Simulation summary

diamond cubic Si (space group Fd-3m), C on Si's site next to interstitial N, charge 0, spin 1/2, about C1 symmetry, nucleus: Si with 4 Si at 2.36 to 2.45 Å, 3.37 Å from the atom with the most spin / r2SCAN on HSE06 geometries / Voronoi spin population of the atom 0.038 electrons